DFT results

With HSE, we obtain for the palladium boride Pd2B (#58) ((100) in-plane biaxial strain of -2.4%) (remark: without LO-TO splitting) a highest zone-center phonon of 605 cm-1. Calculations on the strontium cadmium mercury arsenide Sr4CdHgAs4 (#8) with PET-OMat-S (machine-learned potential) (remark: without LO-TO splitting) yield a highest zone-center phonon of 166 cm-1.